Calculated properties

clean GaN(10-10) slab, surface Ga atom (bonded to 3 N, and to O of the adsorbate; 0.1 Å above the adsorbate-free surface's top heavy atom) beside reacted RuO4 (split into O3Ru (on Ga and N) and O (on Ga)), adsorption density 1.01 nm⁻² | HSE06 ΔSCF on r2SCAN+rVV10 geometries (remark: its lab check passed, but had no case like this; other products may be lower; less sure, as electrons probably drifted into a level that the hole pulls down) | core-level Ga 2p3/2 binding-energy shift (relative to the substrate's own line): 0.97 eV
hydroxylated β-Ga2O3(010) surface with 5.8 terminal and 5.8 bridging OH groups per nm², surface Ga atom (bonded to 4 O, and to O of the adsorbate; 1.9 Å below the adsorbate-free surface's top heavy atom) beside the adsorbed product of the step OH* + H2O2 → OOH* + H2O, adsorption density 0.73 nm⁻² | r2SCAN ΔSCF on r2SCAN+rVV10 geometries (remark: its lab check passed, but had no case like this; the product may have lower forms) | core-level Ga 2p3/2 binding-energy shift (relative to the substrate's own line): 0.04 eV | initial-state part of the Ga 2p3/2 shift (relative to the substrate's own line): -0.05 eV | final-state (screening) part of the Ga 2p3/2 shift (relative to the substrate's own line): 0.09 eV